DFT results

Task: estimate the r2SCAN result for a Zn atom (bonded to 4 O; to 5 O without the defect; 2.62 Å from the defect) at interstitial H (charge +1; as a hydroxyl; nearest metals Zn at 2.5 Å, In at 2.6 Å, Zn at 2.6 Å, Ga at 2.7 Å and Zn at 2.9 Å) in amorphous InGaZnO4 of low density (5.53 g/cm³) (remark: not checked against measurements; a learned potential made the glass; the structure isn't a minimum in HSE06; includes a lasting rearrangement of the glass; without the cell's charged background, about 0.2 eV higher per unit of positive charge; with the core hole its sign may differ).
Answer: initial-state chemical shift of the Zn 1s binding energy from its mean in the defect-free film -0.40 eV and initial-state Zn 1s core-level binding energy shift relative to the same atom in the defect-free structure 0.31 eV